With r2SCAN, we obtain for BiMgZnO4 in Imma a ΔH_f of -1.66 eV per atom. Calculations on K3Ru2Br9 in P6_3/m with r2SCAN+rVV10 yield a ΔH_f of -1.09 eV per atom. With r2SCAN+rVV10, we obtain for Tl2SnCl2F4 in C2/m a ΔH_f of -2.07 eV per atom. With r2SCAN, we obtain for PbMnPa2O8 in Cmmm a ΔH_f of -2.78 eV per atom. Calculations on GdZrAu2Ga2 in P-6m2 with r2SCAN yield a ΔH_f of -0.77 eV per atom. With r2SCAN, we obtain for CaRhGeSi2 in I4mm a ΔH_f of -0.62 eV per atom. With r2SCAN, we obtain for LaNbRu in P4/nmm a ΔH_f of -0.21 eV per atom. With r2SCAN+rVV10, we obtain for CsTe2F9 in P-1 a ΔH_f of -2.48 eV per atom. With r2SCAN, we obtain for spinel CuCo2Se4 a ΔH_f of -0.36 eV per atom. With r2SCAN, we obtain for LiSr3PtO6 in R-3c a ΔH_f of -2.25 eV per atom. Calculations on YPuO2Te in I4mm with r2SCAN yield a ΔH_f of -3.08 eV per atom. Calculations on Fr2RaI4 in C2/m with r2SCAN+rVV10 yield a ΔH_f of -1.82 eV per atom. Calculations on La2MgIr3Sb4 in P-4m2 with r2SCAN yield a ΔH_f of -0.78 eV per atom. With r2SCAN, we obtain for Zn3Ga in I4/mmm a ΔH_f of 0.07 eV per atom. With r2SCAN+rVV10, we obtain for Rb(H2Se)(SeH) in Cmc2_1 a ΔH_f of -0.40 eV per atom. With r2SCAN, we obtain for SrCaCu3 in Cmcm a ΔH_f of -0.06 eV per atom. Calculations on CeAgI6 in P-1 with r2SCAN+rVV10 yield a ΔH_f of -0.82 eV per atom. Calculations on CeRuSi in P4/nmm with r2SCAN yield a ΔH_f of -0.83 eV per atom. Calculations on C6H15BrN3NaO3 in P31c with r2SCAN+rVV10 yield a ΔH_f of -0.48 eV per atom. Calculations on Cs2KPd3F12 in C2 with r2SCAN yield a ΔH_f of -2.09 eV per atom. Calculations on Li6NiF8 in Fm-3m with r2SCAN+U yield a ΔH_f of -2.98 eV per atom. Calculations on CH6Br3CaN3 in Pnma with r2SCAN+rVV10 yield a ΔH_f of -0.82 eV per atom. Calculations on Tl2PuTe3 in C2/m with r2SCAN+rVV10 yield a ΔH_f of -0.75 eV per atom. With r2SCAN, we obtain for Au2Zn2Al in Pmmn a ΔH_f of -0.26 eV per atom. With r2SCAN, we obtain for Co2Zn in Cmcm a ΔH_f of 0.05 eV per atom. With r2SCAN, we obtain for Ni6Zn5Ge in Cmmm a ΔH_f of -0.25 eV per atom. With r2SCAN+rVV10, we obtain for C17H16ClN2O2P in P-1 a ΔH_f of -0.19 eV per atom. Calculations on SrMnCoP2 in I-4m2 with r2SCAN yield a ΔH_f of -0.86 eV per atom. Calculations on ordered W0.75Mo0.25SeS in P3m1 with r2SCAN+rVV10 yield a ΔH_f of -0.77 eV per atom. With r2SCAN, we obtain for CrFeRu2 in P4/mmm a ΔH_f of 0.10 eV per atom. Calculations on Y5Fe2S2 in Cmcm with r2SCAN yield a ΔH_f of -0.86 eV per atom. Calculations on Na2ZnCl2F2 in C2/m with r2SCAN yield a ΔH_f of -2.30 eV per atom.